[r2SCAN+D4] ordered Ga₀.₇₅Al₀.₂₅N(11-20) surface (space group R3m, no. 160), 7.9 Å film: conduction band minimum below the vacuum level = 3.7 eV
[DFT (r2SCAN)] CuGdO₂, slab model of the (11-20) surface, about 7 Å thick (on the ordered crystal's own axes), with Co for the outermost Gd: computed electronic band gap = 0.7 eV